At the PBEsol level, Ta2WMo2 (space group C2/m) (biaxial ε_∥ = +1%, (001) plane) shows an atomic volume of 16.4 A^3/atom. According to LDA, GeSi2N4 (space group R3m) (+3.6% biaxial strain parallel to (11-20), zero out-of-plane strain) has an average nearest-neighbor distance ⟨d_NN⟩ of 1.876 angstrom, a shortest N–neighbor distance in the first coordination shell of 1.811 angstrom and a largest N–ligand distance in the first coordination shell of 2.016 angstrom. According to SevenNet-0 (machine-learned potential), Rb2WCl3I3 (space group R3m) (remark: without LO-TO splitting) has a highest optical phonon frequency at Γ of 303 1/cm. According to PET-MAD-S 1.6 (machine-learned potential), defect pyrochlore CsW2O6 (biaxial ε_∥ = -4.5%, (001) plane) has an atomic volume of 14.4 A^3/atom. At the PBE0@PBE level, CdZn2SeTe2 (space group Cm) (biaxial ε_∥ = -1.2%, (010) plane) shows a theoretical direct band gap of 2.326 eV. According to PBE, Nb3Co2Ga (space group Fd-3m) has an atomic volume of 15.0 A^3/atom. At the r2SCAN+rVV10+SOC level, ordered In0.25Ga0.75S (space group P3m1) shows a heat of formation of -0.79 eV atom⁻¹. At the PBEsol level, MgS (space group P63mc) shows a conduction-band effective mass of 0.25 m_0. According to vdW-DF-cx, CdPbS2 (space group Pmmn) (remark: doubtful: it includes the strain energy of another functional's geometry) has a heat of formation of -0.62 eV atom⁻¹. According to PBEsol, ordered Ta0.5Nb0.5C (space group Pmma) has a mean density of states in a window of roughly ±0.2 eV centred on E_F of 0.385 states/eV per atom, a modulus of rigidity (Hill average) of 156.9 GPa, an aggregate Young's modulus Y (VRH) of 405.9 GPa, an isotropic Poisson ratio (VRH) of 0.293, a longitudinal sound velocity v_l (polycrystalline) of 6.895 km/s and a transverse wave speed c_T in a polycrystalline solid of 3.729 km/s. At the PBE+D3(BJ) level, Sn5CdO6 (space group Cm) (remark: doubtful) shows a hole effective mass (harmonic mean over directions) of 1.425 m_0. At the r2SCAN level, CoPtSi2 (space group P4/mmm) shows a mean density of states in a window of roughly ±0.2 eV centred on E_F of 0.605 states/eV per atom and a Fermi-surface average of v_F of 4.873 10⁵ m/s. At the PBE0 level, In2Ga2P2SbAs (space group Cm) (remark: doubtful: it includes the strain energy of another functional's geometry) shows an energy difference ΔE with respect to the Pm arrangement having 62% dissimilar-atom pairs of 18.05 meV per atom. At the MS2 level, CaTiO2Cl2 (space group Pmm2) shows a theoretical energy gap of 1.89 eV. According to PBE, Li2TaNbO6 (space group R3) (biaxial ε_∥ = +1.5%, (0001) plane) has an atomic volume of 11.1 A^3/atom. According to GFN1-xTB (tight binding), AlB3N4 (space group P3m1) (+2% biaxial strain in the (11-20) plane, other dimensions held) has a hole effective mass (harmonic mean over directions) of 2.302 m_0, a strain-induced change in total energy of 11.94 meV per atom and a mean in-plane stress σ_∥ (positive = tensile) of 12.56 GPa.